Compound; Symmetry; System; Theory; Remark; Result
TaPt2SSe5; P3m1; neutral Ta interstitial, 36-atom cell, from the pure elements; mBEEF; doubtful: it includes the strain energy of another functional's geometry; E_f 1.05 eV
ordered Ta0.5Nb0.5Co2Ga; P4/mmm; -; PBEsol+DMFT; -; calculated band-gap energy 0.00 eV